{"compound": "Al2SSe2", "space_group": "I41md", "method": "MGGAC", "electron effective mass m* [m₀]": 0.43}
{"compound": "thortveitite-type In2Ge2O7", "space_group": "C2/m", "system": "+4.5% shear strain between [001] and [010]", "method": "DFT (r2SCAN)", "electron effective mass m* [m₀]": 0.26}
{"compound": "CaMgTi2O6", "space_group": "Pmn21", "method": "DFT (r2SCAN)", "remark": "doubtful", "electron effective mass m* [m₀]": 1.26}
{"compound": "PdO2F2", "space_group": "P-1", "system": "+0.8% biaxial strain in the (100) plane", "method": "rev-vdW-DF2", "electron effective mass m* [m₀]": 2.08}
{"compound": "C10H4N2S2", "space_group": "P-1", "system": "at 2 GPa", "method": "HSE06+D3(BJ)", "electron effective mass m* [m₀]": 1.76}
{"compound": "silica", "space_group": "C2/m", "measured": "SiO2 (amorphous): electron mass 0.5 m_e (film, tunnelling effective mass, thermally grown thin oxide, Fowler-Nordheim tunnelling)", "method": "DFT (r2SCAN)", "electron effective mass m* [m₀]": 0.44}
{"compound": "C2H4N2S2", "space_group": "P21/c", "system": "at 3 GPa", "method": "vdW-DF2", "remark": "doubtful", "electron effective mass m* [m₀]": 1.79}
{"compound": "Zr3TiO8", "space_group": "P-43m", "system": "at 5 GPa", "method": "DFT-PBEsol", "remark": "doubtful: two programs disagree under PBEsol", "electron effective mass m* [m₀]": 1.88}
{"compound": "MgHg2Zn3Te6", "space_group": "P3m1", "system": "-1.2% biaxial strain in the (10-10) plane", "method": "DFT-PBEsol", "electron effective mass m* [m₀]": 0.04}
{"compound": "bismuth telluride", "space_group": "P-3m1", "system": "-1% biaxial strain in the (0001) plane", "measured": "unstrained Bi2Te3 (tetradymite, R-3m): electron mass 0.58 m_e (density-of-states)", "method": "GLLB-SC", "electron effective mass m* [m₀]": 0.15}
{"compound": "Ba2GeSe4", "space_group": "P21/m", "system": "+3% biaxial strain in the (100) plane, other dimensions held", "method": "DFT (r2SCAN)", "electron effective mass m* [m₀]": 0.42}
{"compound": "C8O4S2", "space_group": "Pnnm", "method": "DFT-PBEsol", "remark": "doubtful", "electron effective mass m* [m₀]": 2.91}
{"compound": "TeSe3O", "space_group": "P1", "system": "-1.5% biaxial strain in the (001) plane", "method": "TASK", "electron effective mass m* [m₀]": 0.64}
{"compound": "W2RuCo2Si4", "space_group": "P3m1", "method": "r²SCAN+rVV10", "remark": "doubtful: the gap is so narrow that the bands may be inverted", "electron effective mass m* [m₀]": 0.97}
{"compound": "Pb3STeSe", "space_group": "C2/m", "system": "+1.2% biaxial strain in the (100) plane", "method": "DFT-PBEsol", "remark": "doubtful: the gap is so narrow that the bands may be inverted", "electron effective mass m* [m₀]": 0.11}
{"compound": "indium disilicate", "space_group": "P21/m", "system": "+1.5% uniaxial strain along [100], other dimensions held", "method": "DFT-PBEsol", "electron effective mass m* [m₀]": 0.31}